Simulation summary

CuCaAs (P-62m), (10-10) surface plane, 17.5 Å film by LDA (remark: doubtful: it includes the strain energy of another functional's geometry) => specific surface energy 1.13 J/m^2